## Au3 O6 Sc1 (P-1), 300 K
r2SCAN results
κ<sub>L</sub> ∥ a (within one 100 nm grain): 5.5 W/m·K
b-axis κ<sub>ph</sub> within one 100 nm crystallite: 7.8 W/m·K
intragrain lattice thermal conductivity along c for a grain size of 100 nm: 6.6 W/m·K